DFT results

formula & symmetry & case & theory & ionisation energy [eV] & lab value \\
\hline
MgZnTe2 & Pna21 & (110) surface & DFT (r2SCAN) & 5.92 & - \\
SiSF₈ (100) surface & P-4, no. 81 & - & r²SCAN+rVV10 & 9.42 & - \\
Ac₂BiO₂ (312) surface & Cmce, no. 64 & - & r²SCAN+rVV10 & 3.12 & - \\
Rb₄SnO₄ (100) surface & P2₁/c, no. 14 & - & DFT (r2SCAN) & 3.05 & - \\
bismuth telluride (111) surface & Fddd, no. 70 & - & DFT (r2SCAN) & 5.42 & Bi2Te3 (R-3m): ionisation energy 5.3 eV (photoemission threshold) \\
CoFe₂S₃ (001) surface & Pmmn, no. 59 & - & DFT (r2SCAN) & 5.40 & - \\
BaTiTeO₆ (010) surface & Pmc2₁, no. 26 & - & r²SCAN+rVV10 & 6.37 & - \\
LiBO2 & I-42d & (110) surface & DFT (r2SCAN) & 6.80 & - \\
CaSb₂S₄ (102) surface & Pnma, no. 62 & - & r²SCAN+rVV10 & 4.82 & - \\
BONH₂ (010) surface & P-1, no. 2 & - & r²SCAN+rVV10 & 6.35 & - \\
K2Mg2(SO4)3 & P213 & (100) surface & DFT (r2SCAN) & 6.58 & - \\
ScSbO4 & Cmmm & (100) surface & DFT (r2SCAN) & 7.73 & - \\
Ca2Pt3O8 & R-3m & (0001) surface & DFT (r2SCAN) & 3.04 & - \\
tungsten trioxide (010) surface & Cc, no. 9 & - & r²SCAN+U & 8.95 & - \\
Mg2AsI6Br & C2/m & (001) surface & DFT (r2SCAN) & 6.61 & - \\
pyrite-type iron diselenide (100) surface & - & spin-unpolarized & DFT (LDA) & 5.03 & - \\
La₂MnHfO₆ (010) surface & P2₁/c, no. 14 & - & r²SCAN+U & 4.59 & - \\
Be₃AlN₃ (10-10) surface & P6₃/mmc, no. 194 & - & DFT (r2SCAN) & 5.02 & - \\
MgZrN2 & R-3m & (10-14) surface & DFT (r2SCAN) & 4.19 & - \\
Ca₂(O₂)F₂ (111) surface & C2/m, no. 12 & - & r²SCAN+rVV10 & 4.84 & - \\
Li₂SiP₂ (010) surface & Fdd2, no. 43 & - & DFT (r2SCAN) & 4.97 & - \\
bismuthinite (bismuth sulfide) & Pnma, no. 62 & (100) surface & r²SCAN+rVV10 & 5.79 & - \\
AgIn(SeO₄)₂ (001) surface & C2/m, no. 12 & - & DFT (r2SCAN) & 6.12 & - \\
RbB2PO6 & I41/acd & (001) surface & DFT (r2SCAN) & 7.25 & - \\
zinc silicon arsenide (112) surface & P-4m2, no. 115 & - & r²SCAN+rVV10 & 5.17 & - \\
Mg2GaAlO5 & Ima2 & (010) surface & DFT (r2SCAN) & 6.99 & - \\
MgGa₂HfN₄ (01-12) surface & R-3m, no. 166 & - & DFT (r2SCAN) & 4.54 & - \\
Cs₃GaO₃ (11-1) surface & P2₁/c, no. 14 & - & DFT (r2SCAN) & 2.49 & - \\
yttrium borate (10-14) surface & R-3c, no. 167 & - & DFT (r2SCAN) & 6.18 & - \\
LiBaGaP₂ (116) surface & I-4m2, no. 119 & - & DFT (r2SCAN) & 4.11 & - \\
BaAg₂GeTe₄ (100) surface & I222, no. 23 & - & r²SCAN+rVV10 & 4.95 & - \\
antimony(III) oxyfluoride (001) surface & P2₁2₁2₁, no. 19 & - & r²SCAN+D4 & 6.10 & - \\